Simulation summary

Q: What does r2SCAN-D4//ωB97X-D3(BJ) give for the electron-induced loss of a singly charged oxygen cation from gas-phase HCOCl leaving neutral CHCl and 2 free electrons (remark: not checked against measurements; a ground state's spin is unsure)?
A: The thermochemical reaction threshold ΔE(0 K) is 21.47 eV.

Q: What does PBE0-D3(BJ)//ωB97X-D3(BJ) give for the gas-phase dissociative electron attachment e⁻ + MgH(NMe2) → MgH + NMe2⁻ (remark: not checked against measurements)?
A: The thermochemical reaction threshold ΔE(0 K) is 2.30 eV.